Formula, Symmetry, Case, Theory, Average volume per atom [Å³ per atom]
Na4Be4AsP3, "I4mm, tetragonal", at 3 GPa, GGA-PBEsol, 15.1
GeAs2STe3, R3m, -, r2SCAN+rVV10, 26.1